compound	system	method	remark	result
H-covered Si(111) with one adatom bound to each topmost Si	etch step (*Si)3Si(CH3) + H2O(g) → (*Si)2Si(CH3)(OH) + *SiH (H2O breaking the Si-Si back bond), cell area 1.15 nm²	transition-state theory on HSE06-D3(BJ)//r2SCAN+rVV10 with a CCSD(T) cluster correction	r2SCAN+rVV10 missed its lab check on barriers	log10 of the reaction rate per free site in s⁻¹ from the gas phase at 1 Torr and 25 °C -34.9; log10 of the reaction rate per free site in s⁻¹ from the gas phase at 1 Torr and 250 °C -19.1; log10 of the reaction rate per free site in s⁻¹ from the gas phase at 1 Torr and 600 °C -10.6; common logarithm of the rate coefficient in s⁻¹ for crossing the barrier from the adsorbed state at 25 °C -28.8
m-zirconium oxide	Cl_O-Nb_Zr associate, charge +1, spin 1/2, on the O site with 3 Zr at a mean 2.09 Å, about C1 symmetry, nucleus: Cl with 1 Nb at 2.37 Å, 2 Zr at 2.45 to 2.62 Å and 3 O at 2.63 to 2.70 Å, part of the defect, 2.37 Å from the atom with the most spin	r2SCAN on HSE06 geometries	the isotropic part lacks core polarization; in a test radical the isotropic part was over 25% off the all-electron value	isotropic hyperfine parameter A_iso of chlorine-35 -3.12 MHz; b(³⁵Cl) (with A∥ = a + 2b) 1.50 MHz